DFT results

SbNbCl8 (space group C2/m), at 0.5 GPa by vdW-DF-cx -> average DOS within approximately ±0.2 eV of the Fermi level 0.203 states/eV per atom
NiSc (space group Pm-3m), +3% biaxial strain in the (001) plane, other dimensions held by MS2 (remark: doubtful: the k-mesh, or the interpolation on it, may be too coarse) -> average DOS within approximately ±0.2 eV of the Fermi level 0.690 states/eV per atom
Mo3Pt (space group Pm-3m) by r²SCAN -> average DOS within approximately ±0.2 eV of the Fermi level 0.758 states/eV per atom
TiWN2 (space group P-6m2) by LDA -> average DOS within approximately ±0.2 eV of the Fermi level 0.227 states/eV per atom, mean Fermi velocity ⟨v<sub>F</sub>⟩ 2.427 10⁵ m/s